| formula | symmetry | theory | remark | mean atomic volume [Å3/atom] |
|---|---|---|---|---|
| Mo<sub>3</sub>Se<sub>6</sub>TaTe<sub>2</sub> | Cm, #8 | rVV10 | - | 23.0 |
| AgPdRhZr | Pmmm, #47 | OFR2 | - | 16.0 |
| Ba2VO3H | Immm | DFT (PBEsol) | doubtful: it relaxed to a cell whose proportions differ from the given one's by over 8% | 14.4 |
| In<sub>5</sub>RhSc | P4/mmm, #123 | DFT-LDA | - | 20.5 |